Calculated properties

| crystal | case | method | remark | atomic binding energy to the surface, referenced to the atom in vacuum (positive if bound) [eV] |
|---|---|---|---|---|
| single Nb adatom on β-Si3N4(10-10) with 4.5 NH2 and 4.5 NH per nm² | adsorption only, no surface reaction | rev-vdW-DF2 | the same calculation in r2SCAN+rVV10 missed its lab check; rests on an intact structure that is metastable against reacting with the surface; the program warned about an electronic state | 1.82 |
| a single Sn adatom on bare Ge(100), with buckled dimers (p(2×2)) | unreacted with the surface | r²SCAN+rVV10 | this method missed its lab check | 3.19 |
| single adatom of Ta on a one-layer-thick MoTe₂ sheet | adsorption only, no surface reaction | HSE06+D3(BJ)//r²SCAN+rVV10 | the same calculation in r2SCAN+rVV10 missed its lab check; rests on an intact structure that is metastable against reacting with the surface | 2.53 |
| a single Re adatom on bare CoSi2(111), ending in a Si-Co-Si trilayer | unreacted with the surface | r²SCAN+rVV10 | this method missed its lab check | 7.48 |
| isolated Ir adatom on single-layer hexagonal BN | adsorption only, no surface reaction | rev-vdW-DF2 | the same calculation in r2SCAN+rVV10 missed its lab check | 1.32 |
| In₁ on CH₃-passivated Si(111) (one CH₃ per top Si atom) | adsorption only, no surface reaction | r²SCAN+rVV10 | this method missed its lab check | 0.28 |